DFT results

crystal & symmetry & case & method & work function φ [eV] \\
\hline
W & - & (110) film, about 9 Å thick & r2SCAN & 4.88 \\
InAu(1 1 0) surface & P4/mmm, No. 123 & film thickness 13.0 Å & PBEsol & 4.40 \\